Task: estimate the r2SCAN result for Sr2Pd4In3 in Cmce.
Answer: volume-normalized absorption cross section of a small nanosphere in water (400–700 nm) 28 μm²/μm³ and volume-normalized absorption cross section of a small nanosphere in water (700–1350 nm) 5.0 μm²/μm³

Task: estimate the r2SCAN result for Y₂CoPdAl₄ in Amm2.
Answer: volume-normalized absorption cross section of a small nanosphere in water (400–700 nm) 18 μm²/μm³ and volume-normalized absorption cross section of a small nanosphere in water (700–1350 nm) 5.6 μm²/μm³

Q: What does r2SCAN give for Sc3Ru3Ge2As in P-62m?
A: The volume-normalized absorption cross section of a small nanosphere in water (400–700 nm) is 11 μm²/μm³ and the volume-normalized absorption cross section of a small nanosphere in water (700–1350 nm) is 5.2 μm²/μm³.

Task: estimate the r2SCAN result for SrIr₂Al₂ in I4/mmm.
Answer: volume-normalized absorption cross section of a small nanosphere in water (400–700 nm) 14 μm²/μm³ and volume-normalized absorption cross section of a small nanosphere in water (700–1350 nm) 5.8 μm²/μm³

Task: estimate the r2SCAN result for Ca₂MgAg₃Ga₄ in P-4m2.
Answer: volume-normalized absorption cross section of a small nanosphere in water (400–700 nm) 29 μm²/μm³ and volume-normalized absorption cross section of a small nanosphere in water (700–1350 nm) 3.0 μm²/μm³

Task: estimate the r2SCAN result for HfCu3 in Pmmn.
Answer: volume-normalized absorption cross section of a small nanosphere in water (400–700 nm) 17 μm²/μm³ and volume-normalized absorption cross section of a small nanosphere in water (700–1350 nm) 5.5 μm²/μm³

Q: What does r2SCAN give for Hf₁₀Ga₃Sb₃ in P-62m?
A: The volume-normalized absorption cross section of a small nanosphere in water (400–700 nm) is 14 μm²/μm³ and the volume-normalized absorption cross section of a small nanosphere in water (700–1350 nm) is 4.8 μm²/μm³.

Task: estimate the r2SCAN result for ZrGaSi in Cmcm.
Answer: volume-normalized absorption cross section of a small nanosphere in water (400–700 nm) 9.1 μm²/μm³ and volume-normalized absorption cross section of a small nanosphere in water (700–1350 nm) 6.6 μm²/μm³

Q: What does r2SCAN give for BaIrZn₂Sn in P4/mmm?
A: The volume-normalized absorption cross section of a small nanosphere in water (400–700 nm) is 12 μm²/μm³ and the volume-normalized absorption cross section of a small nanosphere in water (700–1350 nm) is 5.7 μm²/μm³.

Q: What does r2SCAN give for Y₄Ru₂Ag in R-3m?
A: The volume-normalized absorption cross section of a small nanosphere in water (400–700 nm) is 18 μm²/μm³ and the volume-normalized absorption cross section of a small nanosphere in water (700–1350 nm) is 5.2 μm²/μm³.

Task: estimate the r2SCAN+rVV10 result for Y₆Bi₃As₂Te in C2/m.
Answer: volume-normalized absorption cross section of a small nanosphere in water (400–700 nm) 10 μm²/μm³ and volume-normalized absorption cross section of a small nanosphere in water (700–1350 nm) 4.1 μm²/μm³

Q: What does r2SCAN give for Zr₃O in R-3c?
A: The volume-normalized absorption cross section of a small nanosphere in water (400–700 nm) is 13 μm²/μm³ and the volume-normalized absorption cross section of a small nanosphere in water (700–1350 nm) is 4.4 μm²/μm³.

Q: What does r2SCAN give for Sr₂GaAl₇ in P-4m2?
A: The volume-normalized absorption cross section of a small nanosphere in water (400–700 nm) is 8.6 μm²/μm³ and the volume-normalized absorption cross section of a small nanosphere in water (700–1350 nm) is 4.6 μm²/μm³.

Task: estimate the r2SCAN result for SrNi₂In₅ in Immm.
Answer: volume-normalized absorption cross section of a small nanosphere in water (400–700 nm) 15 μm²/μm³ and volume-normalized absorption cross section of a small nanosphere in water (700–1350 nm) 4.6 μm²/μm³

Task: estimate the r2SCAN result for PtCuAgIn in F-43m.
Answer: volume-normalized absorption cross section of a small nanosphere in water (400–700 nm) 36 μm²/μm³ and volume-normalized absorption cross section of a small nanosphere in water (700–1350 nm) 1.4 μm²/μm³

Task: estimate the r2SCAN result for Y2Cu4Ga3Al in P-4m2.
Answer: volume-normalized absorption cross section of a small nanosphere in water (400–700 nm) 25 μm²/μm³ and volume-normalized absorption cross section of a small nanosphere in water (700–1350 nm) 4.4 μm²/μm³